With r2SCAN+D3(BJ), we obtain for a neutral Sb vacancy (site 2 of 3) in Ga8PAs4Sb3 (R3m) (48-atom cell) (remark: doubtful) a total magnetic moment per cell of 0.375 μB and a largest atomic spin magnetic moment of 0.050 μB.

With BEEF-vdW, we obtain for the (10-11) surface of Pt3Zn2 (R-3m) (9.7 Å film) (remark: doubtful: it includes the strain energy of another functional's geometry) a surface energy σ of 1.51 J m⁻².

With r2SCAN, we obtain for a neutral V_Pd center (site 2 of 4) in Bi2Pd9Hf (P4/mmm) (simulation box of 24 atoms) an electronic density of states near the Fermi level (within about 0.4 eV) of 0.449 states/eV per atom.

Calculations on CuInSnS4 (Imma) with r2SCAN yield a lattice constant a of 7.431 Å, a b of 7.468 Å and a lattice parameter c of 10.51 Å.

With r2SCAN+D3(BJ)-ATM, we obtain for a Ga_Zn center in Zn2Si3O8 (C2/m) (on 1 of 6 sublattice sites) a total magnetic moment per cell of 1 μB and a largest atomic spin magnetic moment of 0.154 μB.

Calculations on a Ge_Sb center (4-fold site) in BiAg4Sr2Sb3 (P-4m2) (on 1 of 12 sublattice sites) with r2SCAN+SOC yield an electronic density of states near the Fermi level (within about 0.4 eV) of 0.236 states/eV per atom.

With r2SCAN, we obtain for PdFeNb2(110) surface (P4/mmm) (7.9 Å slab) a work function of 4.12 eV.

With HSE06, we obtain for Cd3S2Se (P63mc) a volume of 26.7 Å^3/atom.

Calculations on NbTi(110) surface (Pm-3m) (18.2 Å slab) with LDA (remark: doubtful: it includes the strain energy of another functional's geometry) yield a surface energy σ of 2.13 J m⁻².

Calculations on Ga2S5 (I4/m) with PBEsol (remark: doubtful) yield a directionally averaged hole effective mass (harmonic mean) of 0.754 m0.

Calculations on Ca6As3O2 (I4/mmm) with r2SCAN yield a lattice constant a of 4.580 Å and a lattice parameter c of 23.49 Å.

Calculations on Bi substituting for Se in a sheet of MgPSe3 (1 in 24) with r2SCAN+D3(BJ) (remark: doubtful) yield a conduction band minimum below the vacuum level of 4.72 eV.

Calculations on Rh7Yb4Sb6 (Im-3m) with AM05 yield an electronic density of states near the Fermi level (within about 0.4 eV) of 0.409 states/eV per atom.

With r2SCAN, we obtain for GaIn2Te2Se(100) surface (I4mm) (6.3 Å slab) a surface energy σ of 0.30 J m⁻².

With r2SCAN, we obtain for a (111) film of Cr2Pt6B (about 14 Å thick (on the ordered crystal's own axes), with W for the outermost Cr) a calculated band gap of 0.00 eV.

With MS-PBEl, we obtain for RhTa5(010) surface (Cmmm) (6.8 Å slab) (remark: doubtful: it includes the strain energy of another functional's geometry) a surface energy σ of 2.92 J m⁻².